Calculated properties

When orthorhombic perovskite CrScO₃ is calculated with r²SCAN+U shifted to the HSE06 gap, the index of refraction for a-polarized light (589 nm) is 2.25, the refractive index nb at 589 nm is 2.19 and the refractive index along the c axis at 589 nm is 2.22.